{"formula": "cyclo[C(CH2CH3)CH2CH2CH2CH](ads) on NiSi(111), Ni/Si-terminated", "xc": "rev-vdW-DF2", "change in zero-point vibrational energy (ZPVE) upon adsorption [eV]": 0.02, "adsorbate net charge from Bader charge analysis [e]": -1.13, "work function shift on adsorption at 1 adsorbate per 1.16 nm² [eV]": -0.56, "top harmonic vibrational frequency of the adsorbed species [cm⁻¹]": 3010}
{"formula": "gaseous ReOCl3", "case": "name: trichlorooxorhenium", "xc": "PBE0-D3(BJ)//ωB97X-D3(BJ)", "remark": "the singlet is spin-contaminated, so the true gap is probably about twice this", "singlet–triplet electronic energy gap (ES − ET) [eV]": 0.25}